Ba3Cu2O5, slab model of the (010) surface, thickness t ≈ 8 Å (ordered-cell indices), Sr substitution at the outermost Ba sites
functional: DFT-r2SCAN
ionization energy: 3.36 eV

CsNa2AgO2 (Fmmm)
functional: DFT-PBEsol
remark: doubtful: it relaxed to a cell whose proportions differ from the given one's by over 8%
median optical transition energy E_med: 5.333 eV

CuBiO3, slab model of the (100) surface, thickness t ≈ 10 Å (ordered-cell indices), P substitution at the outermost Bi sites
functional: HSE12
largest single-site spin moment (m_max): 0.742 Bohr magnetons

TiNb3Al6Pt6 (Pmm2)
functional: PET-OMAD-S (machine-learned potential)
Hill shear modulus: 79.68 GPa
Young's modulus (Voigt–Reuss–Hill average): 207.1 GPa
highest Gamma-point phonon wavenumber of the calculated cell: 369.9 1/cm
formation energy referenced to the Pmmn phases of Nb2Al3Pt3 and Ti2Al3Pt3: -8.128 meV/atom
ν (Hill average): 0.299
polycrystalline P-wave velocity: 4.984 km/s

β-arsenic(III) telluride (R-3m), Ta_As, 1 of 14 replaced
functional: PBEsol+SOC
remark: doubtful: the moment doesn't fit the electron count, so bands are partly filled on this k-mesh
total spin magnetic moment of the cell: 1.343 Bohr magnetons
largest single-site spin moment (m_max): 0.496 Bohr magnetons
magnitude of the largest atomic orbital magnetic moment: 0.104 Bohr magnetons

Mo2NiPd11Zn2 (I4/mmm)
functional: DFT-PBEsol
density of states N(E) averaged over approximately E_F ± 0.4 eV: 0.630 states/eV per atom
formation energy referenced to the P4/mmm phases of MoPd6Zn and MoNi6Zn: -2.697 meV/atom

(11-20) MgPb2SSe2 surface (P3m1), 10.2-Å-thick slab
functional: vdW-DF2
calculated direct band gap: 1.538 eV

TiMo2TaSe8 (Pmm2), Bi substituting for Mo (site 2 of 2), 1 in 8
functional: optB88-vdW
density of states N(E) averaged over approximately E_F ± 0.4 eV: 0.521 states/eV per atom

In6AlSb7 (P1)
functional: OFR2
calculated energy of the lowest unoccupied state relative to the highest occupied state: 0.130 eV

TaMnTe2, neutral V_Mn in a sheet, 32-atom supercell
functional: HSEsol
largest single-site spin moment (m_max): 3.402 Bohr magnetons

InGa3P2Sb2 (P-4m2), neutral V_P, 32-atom supercell
functional: DFT-r2SCAN
mean outward relaxation of the nearest neighbours around the defect: -0.288 angstrom
maximum host-atom displacement: 0.433 angstrom

Sr2Zn6Sn3 (P31m), neutral V_Zn (8-fold site), 33-atom supercell
functional: DFT-HSE06
density of states N(E) averaged over approximately E_F ± 0.4 eV: 0.270 states/eV per atom

Ta2Ti (P6_3/mmc)
functional: DFT-PBEsol
remark: doubtful: the cell and its end members may not have kept one structure
ΔH_mix from the P6/mmm end members Ti and Ta: 0.462 meV/atom

RbIn4I5 (I4/m), (100) surface, 10.9 Å film
functional: HISS
remark: doubtful: it includes the strain energy of another functional's geometry
surface formation energy: 0.08 J m-2

La2IrGe3 (P6/mmm), Hf_La (next to 12 Ge), 1 of 8 replaced
functional: HSE12s
density of states N(E) averaged over approximately E_F ± 0.4 eV: 0.340 states/eV per atom

chalcopyrite copper aluminum sulfide, Ge_S, 1 of 16 replaced
functional: r2SCAN+D3(BJ)
remark: doubtful
total spin magnetic moment of the cell: 0.222 Bohr magnetons
largest single-site spin moment (m_max): 0.051 Bohr magnetons

tetragonal scheelite bismuth orthovanadate
functional: evGW0@r2SCAN
calculated maximum gap around the Fermi energy: 3.855 eV
calculated energy of the lowest unoccupied state relative to the highest occupied state: 3.855 eV

BaCuSbSe3 (P2_1/m)
functional: DFT-HSE06
calculated direct band gap: 1.363 eV

MnCr2O8 (P-3), nanosheet, number of layers: 2
functional: DFT (LDA)
electron affinity: 7.38 eV

CaPd2Zn2 (I4/mmm), (100) surface, 8.2 Å film
functional: DFT-r2SCAN
work function: 3.73 eV

Ti2Fe3As2 (R3m)
functional: PET-OMat-S (machine-learned potential)
formation energy from the elements: -0.50 eV atom⁻¹

CdCN2 (R-3m), Sc substituting for Cd, 1 in 13
functional: DFT-HSE06
remark: doubtful: it includes the strain energy of another functional's geometry
substitution energy: -2.94 eV

Sc4InAl, slab model of the (11-20) surface, thickness of about 7 Å, with substitution of the outermost Al by Ge
functional: DFT-PBEsol
work function: 3.71 eV

(1 1 0) Ti2RuAu surface (P4/mmm), 6.4-Å-thick slab
functional: DFT-PBEsol
surface formation energy: 1.89 J m-2

Pb6STeSe4 (Cm)
functional: DFT-PBEsol
volume: 28.6 A^3/atom

Mn2Fe9Co (P-6m2)
functional: DFT-PBEsol
remark: not the ground state
B_0: 290 GPa

AlSCl (P2_1/m), neutral S_Cl, vs. pure elements, 48 atoms/cell
functional: r2SCAN+D3(BJ)-ATM
energy of formation: 2.79 eV

(0 0 1) CoCr2Se4 surface (C2/m), 16.3-Å-thick slab
functional: DFT-PBEsol
work function: 4.81 eV

Sr8Sn6SiGe (Fmm2)
functional: MACE-MPA-0 (machine-learned potential)
B_0: 35 GPa

Na6CdGe2 (C2/m), Sb_Cd, 1 of 4 replaced
functional: DFT-r2SCAN
lattice parameter a: 10.04 angstrom
b lattice parameter: 5.089 angstrom
lattice parameter c: 9.560 angstrom
mean dopant-site bond length (CN = 2): 2.805 angstrom
ΔV_atom/V_atom: 1.089 %

Ca2FeN2 (C2/m)
functional: DFT-PBEsol
remark: not the ground state
density of states N(E) averaged over approximately E_F ± 0.2 eV: 0.229 states/eV per atom
spin polarization ratio near the Fermi energy: 5.65 %
largest single-site spin moment (m_max): 1.448 Bohr magnetons

YScRhNi (F-43m), neutral Sc_Rh, vs. pure elements, 32 atoms/cell
functional: r2SCAN+SOC
remark: doubtful: it includes the strain energy of another functional's geometry
energy of formation: 2.89 eV